Calculated properties

According to transition-state theory on r²SCAN+rVV10, the reaction In-O + NH3 → In-NH2 + H-O of one molecule with one In-O bond in amorphous InGaZnO4 network (at one 2.27 Å bond picked for a low product, with the attacked In bonded to 5 O, and the leaving O to 1 Ga, 2 Zn and 1 In at angles of 90°, 95° and 118° to the bond) (remark: not checked against measurements; a learned potential made the glass; other bonds change too; may be several orders of magnitude too high; the search is unsure in glasses with a metal; the attacked bond doesn't fully break; includes a lasting rearrangement of the glass; no tunnelling or back reaction) has a log₁₀ of the pseudo-first-order rate constant per bond in s⁻¹, in equilibrium with gas at 1 bar and 25 °C of -23.8.